Computed values

Task: estimate the HSE06 result for Ti incorporated on the Mn sublattice (Ti_Mn) in Cu2InMnSe4 (I-42m) (1 in 4).
Answer: net spin magnetization integrated over the cell 13 μ_B and maximum spin magnetic moment on a single atom 4.429 μ_B

Q: What does r2SCAN+D3(BJ) give for neutral Ga on the Te site (Ga_Te) in a sheet of ordered GaTe0.5Se0.5 (32-atom cell)?
A: The net spin magnetization integrated over the cell is 1 μ_B and the maximum spin magnetic moment on a single atom is 0.130 μ_B.

Q: What does vdW-DF2 give for the neutral Sn self-interstitial (Sn_i) in K2CdSn (Cmcm) (32-atom cell)?
A: The net spin magnetization integrated over the cell is 0.000 μ_B and the maximum spin magnetic moment on a single atom is 0.000 μ_B.

Q: What does r2SCAN give for Nb incorporated on the Al sublattice (Nb_Al) in zinc-blende aluminum arsenide (1 in 27)?
A: The net spin magnetization integrated over the cell is 2 μ_B and the maximum spin magnetic moment on a single atom is 1.315 μ_B.

Q: What does HSE06 give for In incorporated on the Cd sublattice (In_Cd) (next to 1 S and 3 Se) in Mg2Cd2S3Se (P3m1) (1 in 8) (remark: doubtful)?
A: The net spin magnetization integrated over the cell is 0.500 μ_B and the maximum spin magnetic moment on a single atom is 0.162 μ_B.

Q: What does HSEsol give for a neutral Fe-site vacancy (V_Fe) in Sr3FeN3 (P6_3/m) (28-atom cell)?
A: The net spin magnetization integrated over the cell is 2 μ_B and the maximum spin magnetic moment on a single atom is 1.877 μ_B.

Task: estimate the rMS-RPBEl result for Fe incorporated on the Al sublattice (Fe_Al) in In2Al2P3As (Cmm2) (1 in 8).
Answer: net spin magnetization integrated over the cell 5.003 μ_B and maximum spin magnetic moment on a single atom 3.544 μ_B

Task: estimate the PBEsol result for Au incorporated on the Zn sublattice (Au_Zn) (site 2 of 2) in CdZn2S3 (P6_3mc) (1 in 16) (remark: doubtful: the moment doesn't fit the electron count, so bands are partly filled on this k-mesh).
Answer: net spin magnetization integrated over the cell 0.556 μ_B and maximum spin magnetic moment on a single atom 0.130 μ_B

Task: estimate the PBEsol+U result for In incorporated on the Zn sublattice (In_Zn) in Cu2ZnSiSe2Te2 (C2) (25% In) (remark: doubtful).
Answer: net spin magnetization integrated over the cell 0.004 μ_B and maximum spin magnetic moment on a single atom 0.000 μ_B

Task: estimate the PBEsol result for Ni substituting for Zn in stannite Cu2ZnSiTe4 (I-42m) (1 in 4) (remark: doubtful: the moment doesn't fit the electron count, so bands are partly filled on this k-mesh).
Answer: net spin magnetization integrated over the cell 0.593 μ_B and maximum spin magnetic moment on a single atom 0.263 μ_B

Q: What does r2SCAN give for Zn incorporated on the In sublattice (Zn_In) (site 2 of 3) in In5GaN6 (P2) (1 in 10) (remark: doubtful)?
A: The net spin magnetization integrated over the cell is 0.480 μ_B and the maximum spin magnetic moment on a single atom is 0.062 μ_B.

Task: estimate the PBEsol result for Ba incorporated on the Y sublattice (Ba_Y) in perovskite YGaO3 (1 in 8).
Answer: net spin magnetization integrated over the cell 1 μ_B and maximum spin magnetic moment on a single atom 0.190 μ_B